First-principles data

Task: estimate the optB88-vdW//rev-vdW-DF2 result for the reaction Co(acac)2* → Co(acac)* + acac* on Si-terminated CoSi2(111) precovered with 8.1 H per nm² (1.49 nm² cell, acac: acetylacetonate) (remark: the same calculation in rev-vdW-DF2 missed its lab check on clean surfaces' barriers; the layer has a lower arrangement that the search missed; DFT didn't follow the whole path).
Answer: energy barrier for the surface reaction from the adsorbed initial state 0.77 eV, transition-state energy referenced to the vapor-phase reactant -1.49 eV and transition-state energy relative to that on the clean surface, both referenced to the gas phase -0.15 eV